First-principles data

crystal & symmetry & case & functional & result \\
\hline
YSc2AlN4 & I4/mmm & -3.6% uniaxial strain along [001], other dimensions held & PET-MAD-S 1.6 (machine-learned potential) & strain-induced change in total energy 24.20 meV atom⁻¹; uniaxial stress (+ tensile, − compressive) -19.86 GPa \\
molybdenum sulfoselenide (MoSeS) & #12 & (100) plane strained biaxially by +2%, remaining dimensions unchanged & r2SCAN+D3(BJ) & calculated direct band gap 1.335 eV \\